Calculated properties

* Ca3Ga2As4 (Pnnm, #58): HSE06 with spin–orbit coupling intrinsic charge-carrier density (n_i, 600 K) 6.3e+15 per cm³, intrinsic charge-carrier density (n_i, 900 K) 2.2e+17 per cm³
* K3MoO3(PO4) (C2/m, #12): r²SCAN vibrational contribution to the free energy at 50 K 70 meV per atom, vibrational contribution to the free energy at 100 K 67 meV per atom, vibrational contribution to the free energy at 200 K 54 meV per atom, vibrational contribution to the free energy at 298 K 33 meV per atom, vibrational contribution to the free energy at 600 K -65 meV per atom, vibrational contribution to the free energy at 1000 K -250 meV per atom
* YScO2Se (P21/m, #11), for T = 600 K: r²SCAN frequency at which the normalised accumulated lattice thermal conductivity reaches 50% 67 1/cm, frequency at which the normalised accumulated lattice thermal conductivity reaches 90% 319 1/cm
* AuTe2S (P-1, #2), for T = 300 K: r2SCAN+rVV10 (remark: metallic, and in good metals electrons carry most of the heat; the lattice part leaves out scattering by electrons, so may be too high) lattice contribution to the thermal conductivity 0.96 W/(m·K), lattice contribution to thermal conductivity in the isotopically pure limit 0.96 W/(m·K), lattice thermal conductivity at a crystallite size of 100 nm 0.83 W/(m·K), lattice thermal diffusivity 0.64 mm²/s, isochoric heat capacity per unit volume 1.50 MJ/(m³ K), heat-capacity-weighted relative anharmonic linewidth (% of phonon frequency) 4.5
* InAl2N3 (Cmc21, #36), conduction electrons: HSE06 with spin–orbit coupling Seebeck coefficient (1e+18 cm⁻³ doping, 600 K) -421 μV/K, Seebeck coefficient (1e+19 cm⁻³ doping, 600 K) -229 μV/K, Seebeck coefficient (1e+20 cm⁻³ doping, 600 K) -80 μV/K
* CuAu-ordered GaAs0.5P0.5, conduction electrons: r2SCAN with spin–orbit coupling Seebeck coefficient (1e+18 cm⁻³ doping, 300 K) -420 μV/K, Seebeck coefficient (1e+19 cm⁻³ doping, 300 K) -240 μV/K, Seebeck coefficient (1e+20 cm⁻³ doping, 300 K) -134 μV/K, Seebeck coefficient (1e+21 cm⁻³ doping, 300 K) -46 μV/K
* C16H11Cl4CsO6 (P-1, #2), holes: r2SCAN with spin–orbit coupling (remark: The holes are so heavy that they may hop rather than move in bands, which the calculation assumes) maximum S²σ/τ at 300 K 7.7 ×10¹⁰ W/(m K² s), maximum S²σ/τ at 600 K 8.1 ×10¹⁰ W/(m K² s), maximum S²σ/τ at 900 K 7.0 ×10¹⁰ W/(m K² s)
* Ba4SrAu2O8 (I4/mmm, #139), holes: r2SCAN with spin–orbit coupling Seebeck coefficient (1e+18 cm⁻³ doping, 600 K) 732 μV/K, Seebeck coefficient (1e+19 cm⁻³ doping, 600 K) 534 μV/K, Seebeck coefficient (1e+20 cm⁻³ doping, 600 K) 338 μV/K, Seebeck coefficient (1e+21 cm⁻³ doping, 600 K) 158 μV/K
* BaSe2S (P-421m, #113), holes: r2SCAN with spin–orbit coupling (remark: The undoped crystal's own electrons and holes change the coefficient by 10 μV/K or more up to 10¹⁸ per cm³ at 900 K, and the second set's often at heavier doping and lower temperature too. Those values hang on the gap, and on giving electrons and holes the same relaxation time. r2SCAN usually makes a gap too narrow. HSE06 gives these bands a gap of 1.86 eV) Seebeck coefficient (1e+18 cm⁻³ doping, 300 K) 581 μV/K, Seebeck coefficient (1e+19 cm⁻³ doping, 300 K) 388 μV/K, Seebeck coefficient (1e+20 cm⁻³ doping, 300 K) 228 μV/K, Seebeck coefficient (1e+21 cm⁻³ doping, 300 K) 136 μV/K
* ordered Ga0.5Al0.5Te (P-6m2, #187), for T = 300 K: r2SCAN+rVV10 frequency at which the normalised accumulated lattice thermal conductivity reaches 50% 50 1/cm, frequency at which the normalised accumulated lattice thermal conductivity reaches 90% 83 1/cm
* Ba2PrSbO6 (R-3, #148): r²SCAN combined compliance S11 + S12 (0 K) 4.60 1/TPa, compliance coefficient S13 (0 K) -2.25 1/TPa, compliance coefficient S33 (0 K) 7.55 1/TPa
* NbO2F (Ima2, #46): r²SCAN n_a 2.085, refractive index for light polarized along the b axis 1.869, index of refraction for c-polarized light 2.201
* TiBe12 (I4/mmm, #139): r²SCAN rms atomic displacement of titanium per Cartesian direction at 0 K 0.038 angstrom, rms atomic displacement of beryllium per Cartesian direction at 0 K 0.063 angstrom
* GaAlTe3 (Cc, #9): HSE06 with spin–orbit coupling relaxation-time-normalized electrical conductivity of the undoped crystal at 600 K 2.9e-05 ×10¹⁸ per Ω m s, relaxation-time-normalized electrical conductivity of the undoped crystal at 900 K 0.0030 ×10¹⁸ per Ω m s
* Ba2O(SO4) (C2/m, #12): r²SCAN c_v at 298 K 0.379 J/g·K
* FeAsTe (P21/c, #14): r²SCAN vibrational frequency with the highest IR intensity 283 1/cm, infrared intensity I_IR of the strongest IR-active phonon 707 km/mol, total infrared intensity 2196 km/mol, largest ω_LO among the polar modes 353 1/cm
* CdInPSe (R3m, #160): r2SCAN and r2SCAN+rVV10 ε_s 11
* Nb3TeCl7 (P-3m1, #164): HSE06 with spin–orbit coupling (remark: The electrons are so heavy that they may hop rather than move in bands, which the calculation assumes) intrinsic thermopower at 900 K with a scattering rate proportional to the density of states -399 μV/K
* SrTa2O6 (Pnma, #62), XPS O 1s signal, reference: IrO2, in space group 136: r²SCAN E_B measured from E_VBM 527.75 eV, XPS chemical shift -2.25 eV, initial-state core-level shift -3.74 eV, final-state part of the XPS binding energy shift 1.50 eV
* BaTi4O9 (Pmmn), holes: r2SCAN with spin–orbit coupling (remark: The holes are so heavy that they may hop rather than move in bands, which the calculation assumes) Seebeck coefficient (1e+18 cm⁻³ doping, 900 K) 870 μV/K, Seebeck coefficient (1e+19 cm⁻³ doping, 900 K) 671 μV/K, Seebeck coefficient (1e+20 cm⁻³ doping, 900 K) 473 μV/K, Seebeck coefficient (1e+21 cm⁻³ doping, 900 K) 274 μV/K
* MgWO4 (P2/c): r²SCAN rms atomic displacement of magnesium per Cartesian direction at 0 K 0.050 angstrom, rms atomic displacement of tungsten per Cartesian direction at 0 K 0.028 angstrom, rms atomic displacement of oxygen per Cartesian direction at 0 K 0.056 angstrom
* HfSeS (P21/m, #11), for T = 300 K: r2SCAN+rVV10 median group speed of heat-carrying modes in the direction of poorest heat conduction 1.4 km s⁻¹, median phonon lifetime (heat-carrying modes, minimum-κ direction) 75 ps
* Sr2PdSn2O8 (C2/m, #12): r²SCAN average phonon frequency of the Sr atoms 143 1/cm, average phonon frequency of the Pd atoms 274 1/cm, average phonon frequency of the Sn atoms 206 1/cm, average phonon frequency of the O atoms 441 1/cm
* BiScO3 (R3c, #161): r²SCAN longitudinal e_max 4.92 C m⁻², highest longitudinal piezoelectric charge constant d 74.9 pC/N, maximum shear piezoelectric coefficient d 139 pC/N, hydrostatic charge coefficient d_h (absolute value) 38.6 pC/N, effective g_33 along the optimum direction 112 mV m/N, highest thickness coupling coefficient k_t² 41.8 %